Calculated properties

At the r2SCAN level, LaPtAl₄ in Pmma shows a volume of 19.4 Å³ per atom.
At the r²SCAN+rVV10 level, HfPd₁₅Sn₄ in P4/mmm shows a bulk modulus of 181 GPa.
According to r²SCAN+rVV10, YCu₂Si₂ in I4/mmm has a shear modulus of 82 GPa and a Young's modulus of 203 GPa.
According to r2SCAN, ScMg2Rh3 in P-3m1 has a net magnetic moment of 0.00 μB per atom.
According to r2SCAN, CdAl₄O₇ in C2/c has an electronic permittivity by r2SCAN of 2.85.
According to r²SCAN+U, Na₅Fe₃Sb₂O₁₀ in P1 has a computed band gap of 1.27 eV.
According to r²SCAN+rVV10, ordered Mg₀.₂Hg₀.₈Te in I4̄ has a shear modulus of 13 GPa and a Young's modulus of 36 GPa.
According to the bands' velocities (r²SCAN, with PBEsol's spin-orbit correction), Sc₄SbTe₄ in C2/m has a plasma energy in r2SCAN, with any correction for spin-orbit coupling of 2.68 eV.